Simulation summary

amorphous In-Ga-Zn-O (In:Ga:Zn = 1:2:1), O atom (of a hydroxyl; neighbours Ga at 2.05 Å (which has 5 O), Ga at 2.20 Å (4 O), In at 2.40 Å (7 O); H at 0.984 Å; 0.98 Å from the defect) at interstitial H (charge -1; as a hydroxyl; nearest metals Ga at 2.5 Å, Ga at 2.6 Å, Ga at 2.6 Å, Ga at 2.6 Å and In at 2.6 Å) by LAK ΔSCF on r2SCAN geometries (remark: a learned potential made the glass; metals trap two of the electrons, and in HSE06 such forms are almost never as stable as charge +1; without the cell's charged background, about 0.2 eV higher per unit of positive charge) -> oxygen 1s core-level binding energy minus its mean value in the film without defects 0.34 eV
gas-phase protolysis Rh(Me-amd)(CO)2 + HCOOH → Rh(HCOO)(CO)2 + HMe-amd, HMe-amd: N,N'-dimethylacetamidine, Me-amd: N,N'-dimethylacetamidinate by transition-state theory with Eckart tunneling on ωB97M-V//ωB97X-D3(BJ) (remark: this method missed its lab check on rates; overstated, as the saddle lies below the reactants) -> log10 k at 100 °C (high-pressure limit, k in cm³ molecule⁻¹ s⁻¹) -16.3, log10 k at 200 °C (high-pressure limit, k in cm³ molecule⁻¹ s⁻¹) -16.2, log10 k at 300 °C (high-pressure limit, k in cm³ molecule⁻¹ s⁻¹) -16.1, log10 k at 400 °C (high-pressure limit, k in cm³ molecule⁻¹ s⁻¹) -16.0
gas-phase electron–InO(OH) collision process yielding the In(OH)⁺ fragment ion, a neutral O atom and 2 free electrons by CCSD(T)//ωB97X-D3(BJ) (remark: not checked against measurements) -> thermodynamic energy threshold E_thr at 0 K 11.56 eV
aqueous [RuF(OH)(H2O)4]⁺, octahedral, doublet by ωB97M-V/SMD//B3LYP-D4 with 12 explicit outer waters -> intrinsic atomic orbital charge summed over the explicit outer waters 0.42 e
wurtzite gallium nitride, lead dopant on a gallium site, net spin 0 μB at charge +1 and 1 μB at charge 0 by r2SCAN + one-dimensional multiphonon theory with HSE06 coupling (remark: other routes probably dominate; such values missed their lab check badly, and real capture can be far faster) -> direct multiphonon-emission cross section for valence-band hole capture at 300 K, q = 0 8.9e-24 cm²
gaseous SiHF3, name: trifluorosilane by binary-encounter-Bethe (BEB) theory on Hartree-Fock orbitals with an ωB97M-V threshold -> σ_max (total electron-impact ionization) 5.21 Å²
the Σ21 (4-21)[11-2] symmetric tilt grain boundary in fluorite NiSi2 by DFT-PBEsol (remark: not checked against measurements) -> work of separation, W_sep 2.03 J m⁻²
Y,F-codoped polar orthorhombic ZrO2 (Pca2₁) with Y on 3.12% of cation sites and F on 1.56% of anion sites, stress-free, one quasi-random Zr31YO63F cell, uniform polarization reversal with the polar and spacer layers swapping roles by DFT (r2SCAN) (remark: not checked against measurements) -> ferroelectric switching barrier 46.6 meV per formula unit, energy difference between the reversed and initial states at fixed dopant positions 15.6 meV per formula unit, spontaneous polarisation along c, taken as half the switched charge 50.1 μC/cm2
gaseous Rh(O2CH)3⁻, doublet, anion of: tris(formato)rhodium by ωB97X-D3(BJ) -> shortest distance from the central rhodium atom to a ligand oxygen atom 2.033 Å, longest centre–ligand distance r_max(Rh–O) 2.734 Å, minimum bond angle θ(O–Rh–O) 54 degrees, largest O–Rh–O bond angle 167 degrees
Ca/Nb co-doped tetragonal ZrO2 (P42/nmc) with 3.12% Ca and 6.25% Nb on the cation sites, stress-free, one quasi-random Zr29Nb2CaO64 cell by r2SCAN+rVV10 -> average volume per cation 33.59 Å³
P substituting for Al at the Σ3 (111)[1-10] symmetric tilt grain boundary in CsCl-type RuAl, 3.24 solute atoms per nm² by PBEsol + Landauer transport (remark: the same calculation in r2SCAN missed its lab check on pure metals' clean boundaries; may not be converged) -> solute-induced increase in specific grain boundary resistance -0.040 fΩ m², resistance–area product (RA) 1.46 fΩ m², ⟨R⟩, average electron reflection probability 66.8 %, Landauer conductance per unit area 0.4593 ×10¹⁵ S/m²
amorphous In-Ga-Zn oxide (In:Ga:Zn = 2:2:1), In atom (bonded to 6 O; 2.75 Å from the defect) at interstitial H (charge +1; as a hydroxyl; nearest metals In at 2.3 Å, In at 2.6 Å, In at 2.7 Å, In at 2.7 Å and Ga at 3.0 Å) by LAK on r2SCAN geometries (remark: such values missed their lab check, which had only other elements; a learned potential made the glass; includes a lasting rearrangement of the glass; the sign means little, as η is near 1) -> C_Q (e²qQ/h) of ¹¹⁵In -135 MHz
amorphous In-Ga-Zn-O (In:Ga:Zn = 2:1:2), Zn atom (bonded to 4 O; 3.81 Å from the defect) at an O vacancy holding one H (charge -1; as H on metal; the missing O was bonded to 2 Ga and 1 Zn; nearest metals Zn at 1.7 Å, Ga at 1.8 Å, Ga at 2.6 Å, Zn at 2.9 Å and In at 3.2 Å) by DFT (r2SCAN) (remark: not checked against measurements; a learned potential made the glass; it may ionize in a larger cell; metals trap two of the electrons, and in HSE06 such forms are almost never as stable as charge +1; includes a lasting rearrangement of the glass; without the cell's charged background, about 0.2 eV higher per unit of positive charge; with the core hole its sign may differ) -> initial-state chemical shift of the Zn 1s binding energy from its mean in the defect-free film 0.49 eV, defect-induced initial-state shift in the Zn 1s binding energy of the same atom 0.28 eV
aqueous [ZrCl2(OH)3(H2O)]⁻, octahedral, singlet by B3LYP-D4/C-PCM with 12 explicit outer waters -> average Zr–Cl bond length 2.632 Å, mean Zr–O(hydroxido) bond length 2.019 Å, mean bond length ⟨Zr–O_w⟩ 2.269 Å, number of solute–H···OH₂ hydrogen bonds to the outer waters 3, number of hydrogen bonds accepted from outer-sphere water molecules 8
hexafluoroacetylacetone (enol) adsorbed on amorphous Si2N2O with 1.7 NH2, 3.4 OH and 3.4 NH per nm², coverage 0.85 per nm², reacted: split into C5HO2F6 (unbound) and H (on N), 1 O-H bond opened by r2SCAN+rVV10 (remark: not checked against measurements; one small patch, and a learned potential made the glass; the surface is metastable, as it has a lower form; other products may be lower) -> energy of reactive adsorption from the gas phase, negative for exothermic adsorption -1.02 eV
AlSb [F-43m], interstitial H, charge -1, no free-carrier scattering, 1e20 defects/cm³ by r2SCAN + T-matrix and Boltzmann transport (remark: this method missed its lab check on dopants that give free carriers; the defect's scattering is probably a little low) -> mean phonon relaxation rate due to defect scattering at 0.5 THz 0.046 ns⁻¹, mean phonon relaxation rate due to defect scattering at 1 THz 0.91 ns⁻¹, mean phonon relaxation rate due to defect scattering at 1.5 THz 19 ns⁻¹, mean phonon relaxation rate due to defect scattering at 2 THz 51 ns⁻¹, mean phonon relaxation rate due to defect scattering at 3 THz 55 ns⁻¹